Simulation summary

Calculations on Al substituting for Mg (site 2 of 3) in MgZnO2 (P3m1) (16.7% Al) with LDA+U (remark: doubtful) yield a M_tot per cell of 0.145 μB and a maximum local spin moment of 0.024 μB. Calculations on Au-site Ga in MnAu2 (#139) (1 out of 18) with DFT-PBE (remark: doubtful) yield a M_tot per cell of 37.06 μB. Calculations on a neutral Ti vacancy in O3-NaTiO2 (calculated in a cell of 28 atoms) with PW91 (remark: doubtful) yield a M_tot per cell of 2.725 μB. Calculations on O-site N (site 1 of 3) in Si2GeO6 (#5) (N doping level: 16.7%) with DFT-PBE yield a M_tot per cell of 1 μB and a maximum local spin moment of 0.546 μB. Calculations on Ga-site Si in GaAl3PAs3 (#160) (1 out of 4) with DFT (LDA) (remark: doubtful) yield a M_tot per cell of 0.000 μB and a maximum local spin moment of 0.000 μB. Calculations on Na-site Pb in NaIO2F2 (#63) (1 out of 4) with LAK (remark: doubtful: a missing or small moment may come from starting with too little spin, or none) yield a M_tot per cell of 0.000 μB and a maximum local spin moment of 0.001 μB. With DFT (LDA), we obtain for a neutral As vacancy in aluminum arsenide (#36) (32-atom supercell at -1% (10-10) epitaxial strain) (remark: doubtful) a M_tot per cell of 0.405 μB and a maximum local spin moment of 0.021 μB. Calculations on C-site B (site 2 of 6) in HfSi5C6 (#6) (1 out of 12) with DFT-PBEsol (remark: doubtful) yield a M_tot per cell of 0.285 μB and a maximum local spin moment of 0.051 μB. With rSCAN, we obtain for Cs-site Sr (10-fold site) in Cs2P3 (#69) (Sr doping level: 25%) a M_tot per cell of 0.983 μB and a maximum local spin moment of 0.071 μB. Calculations on Nb-site W in yttrium niobate (#13) (1 out of 4) with RPBE yield a M_tot per cell of 1 μB and a maximum local spin moment of 0.629 μB. With DFT-PBEsol, we obtain for neutral antisite W on the Te sublattice in a sheet of tungsten telluride (calculated in a cell of 36 atoms) a M_tot per cell of 1.99 μB and a maximum local spin moment of 0.806 μB. Calculations on N substituting for C (site 2 of 3) in SnC (P63mc) (1 in 24) with revPBE (remark: doubtful: the moment doesn't fit the electron count, so bands are partly filled on this k-mesh) yield a M_tot per cell of 0.556 μB and a maximum local spin moment of 0.060 μB.